DFT results

Compound	Space group	Method	Cell volume per atom [Å3/atom]
Sc3AlIn2N6	C2/m, monoclinic	r2SCAN meta-GGA	11.4
SnSi7Ge3C5	Cm, monoclinic	DFT (PBE)	14.8
Li4H8O4I3Cl	Pm, monoclinic	DFT (PBEsol)	13.8
SnGe2SiO8	P2/m, monoclinic	r2SCAN meta-GGA	9.6
Pb2SnSiO6	R-3, rhombohedral	DFT (PBEsol)	11.7
Ga4P3N	P-43m, cubic	DFT (PBEsol)	17.6
HfNbV4	R-3m, rhombohedral	DFT (PBE)	15.8
Zn3HgS4	P-43m	DFT (PBEsol)	20.7